Calculated properties

CaCdPH (P63mc) by GGA-PBEsol -> orientationally averaged effective hole mass (harmonic average) 0.557 m0
C6H6In2F2Se4 (P-1), at 1 GPa by r²SCAN+D3(BJ) (remark: doubtful) -> orientationally averaged effective hole mass (harmonic average) 2.373 m0
MgHg2S2Se (Cmc21) by r²SCAN -> orientationally averaged effective hole mass (harmonic average) 0.352 m0
Mg3STe2 (Imm2) by r²SCAN -> orientationally averaged effective hole mass (harmonic average) 0.702 m0
Au3NbS2Se2 (Cmm2, #35) by MN12-L -> orientationally averaged effective hole mass (harmonic average) 0.419 m0
BiInS3 (R3m, #160) by r²SCAN+D3(BJ) -> orientationally averaged effective hole mass (harmonic average) 0.799 m0
Cs2PbF2I4 (I4/mmm, #139) by r²SCAN (remark: doubtful) -> orientationally averaged effective hole mass (harmonic average) 0.831 m0
Cs2PdZnBr6 (I4/mmm) by GGA-PBEsol -> orientationally averaged effective hole mass (harmonic average) 1.367 m0, median of the optical transition energies 3.521 eV
TeAsI (P21/m, #11), (100) in-plane biaxial strain of +1.2% by LDA -> orientationally averaged effective hole mass (harmonic average) 0.734 m0
Mg2SiO4 (I-42d) by r²SCAN (remark: doubtful) -> orientationally averaged effective hole mass (harmonic average) 3.805 m0
MgZn5S6 (C222), -1% uniaxial strain along [001] by GGA-PBEsol -> orientationally averaged effective hole mass (harmonic average) 0.479 m0, median of the optical transition energies 6.198 eV, E_strain 0.344 meV atom⁻¹, uniaxial stress σ (positive in tension) -0.482 GPa
C10H10Cl2CdN6O2 (P-1, #2), (001) in-plane biaxial strain of +2.4%, no out-of-plane cell relaxation by rVV10 (remark: doubtful) -> orientationally averaged effective hole mass (harmonic average) 2.756 m0
Mg2CdHgTe4 (I-4), -3% biaxial strain in the (001) plane by TASK -> orientationally averaged effective hole mass (harmonic average) 0.383 m0
Ba3In4O9 (R32, #155) by r²SCAN (remark: doubtful) -> orientationally averaged effective hole mass (harmonic average) 1.594 m0
CaAl2S4 (I422, #97), uniaxially strained by -0.8% along [100] by LDA (remark: doubtful) -> orientationally averaged effective hole mass (harmonic average) 1.072 m0
C4H3Cl2NS (P21/c, #14) by r²SCAN+D3(BJ) -> orientationally averaged effective hole mass (harmonic average) 2.753 m0